Computed values

Compound; Space group; System; Theory; Remark; Full width at half maximum of the emission band at 0 K for electron capture at charge +1 [eV]
4H-SiC; P63mc; Ru replacing Si (Ru_Si), at the h site of Si, total magnetic moment 1 μ_B for q = +1 and 0 μ_B for q = 0; r2SCAN; such values missed their lab check; 0.34